| Formula | Space group | System | Method | Result |
|---|---|---|---|---|
| Ca2FePbO6 | I4/m | on the lattice of Sr2FePbO6 | LDA+SOC | DOS near E$_{F}$ (about ±0.2 eV) 0.508 states/eV per atom; maximum local spin moment 2.210 μ_B; largest magnitude of the atomic orbital moment μ$_{L}$ 0.035 μ_B |
| TiNiGe | P4/nmm, No. 129 | - | DFT-PBEsol | DOS near E$_{F}$ (about ±0.2 eV) 0.494 states/eV per atom |
| TiCr$_{2}$ | Fd$\bar{3}$m, No. 227 | at p = 16 GPa | DFT-r2SCAN | DOS near E$_{F}$ (about ±0.2 eV) 0.479 states/eV per atom |
| RuFeZn$_{4}$ | Pmmm, No. 47 | - | r²SCAN-L | DOS near E$_{F}$ (about ±0.2 eV) 0.508 states/eV per atom; spin polarization near the Fermi level -24.64 %; maximum local spin moment 2.308 μ_B |
| Mn$_{3}$Cu$_{2}$Zn$_{3}$ | Immm, No. 71 | - | DFT-PBEsol | DOS near E$_{F}$ (about ±0.2 eV) 0.692 states/eV per atom; spin polarization near the Fermi level -14.47 %; maximum local spin moment 3.062 μ_B |
| HfPdCoGa | F-43m | - | DFT-r2SCAN | DOS near E$_{F}$ (about ±0.2 eV) 0.294 states/eV per atom; mean carrier speed at the Fermi energy 4.898 10⁵ m/s; spin polarization near the Fermi level 34.77 %; Hill shear modulus 57.44 GPa; polycrystalline Young's modulus (Hill) 154.3 GPa; C$_{11}$ 205.8 GPa |
| Sc$_{5}$Sb$_{4}$Se | I4/m, No. 87 | under uniaxial strain of -0.75% in the [100] direction | DFT-PBEsol | DOS near E$_{F}$ (about ±0.2 eV) 0.278 states/eV per atom; strain energy per atom 0.564 meV per atom; axial stress under uniaxial loading (tensile positive) -0.978 GPa |
| TiIr2Ga | I4/mmm | -3% uniaxial strain along [001], other dimensions held | DFT-HSE06 | DOS near E$_{F}$ (about ±0.2 eV) 0.185 states/eV per atom; mean carrier speed at the Fermi energy 8.990 10⁵ m/s; strain energy per atom 17.27 meV per atom; axial stress under uniaxial loading (tensile positive) -13.37 GPa |